Computed values

Calculations on the etch step F2(g) → F (on a further Si) + F (on the site's neighbour Ge and the site's own Si), with the surface's Ge-Si (the named bond) parted (the first reaction of F2 near the Si-Ge back bond of (*Ge)2(*GeF)SiF; Ge in place of three of the site's Si neighbours) on F-terminated Si(100)-(2×1) (one F per dimer atom) (simulation cell of 1.18 nm²) with rev-vdW-DF2//r2SCAN+rVV10 (remark: not checked against measurements) yield a reactant adsorption energy (negative if bound) of -0.12 eV and a reaction energy from separated reactants to product of -5.61 eV.
With RPBE//r2SCAN+rVV10, we obtain for the etch step COF2(g) → COF (on 1 O and 1 Zr) + F (on 2 Zr), with the surface's Zr-O and Zr-O formed, and Zr-O parted (COF2 breaking its C-F bond) on bare monoclinic ZrO2(001) (1.07 nm² cell) (remark: not checked against measurements; the surface is metastable, as it has a lower form) an adsorption energy before reaction (negative if bound) of 0.14 eV and a reaction energy from the separated reactants to the product of -2.27 eV.
With RPBE//r2SCAN+rVV10, we obtain for the reaction O-AlMe(OiPr)* + H2O2 → O-Al(OMe)(OiPr)* + H2O (oxidant's insertion; following O-H* + AlMe2(OiPr) → O-AlMe(OiPr)* + CH4; the grafted Al is bonded to one O and one OH of the surface) on hydroxylated α-Al2O3 substrate, (0001) face, bridging OH site density 15.3 nm⁻² (A = 1.37 nm² per surface cell) (remark: not checked against measurements) an adsorption energy before reaction (negative if bound) of -0.36 eV, an overall reaction energy, from separated reactants to separated products of -3.53 eV, a reaction energy ΔE, separated reactants → adsorbed products (before desorption) of -3.77 eV and an E_des (product) of 0.24 eV.
Calculations on the etch step SF6(g) → 3 F (each on 1 Al) + SF3 (on 1 N) (SF6 breaking its S-F bond) on uncovered AlN (10-10) crystal face (simulation cell of 0.93 nm²) with HSE06-D3(BJ)//r2SCAN+rVV10 (remark: not checked against measurements) yield a reactant adsorption energy (negative if bound) of -0.37 eV and a reaction energy from separated reactants to product of -5.46 eV.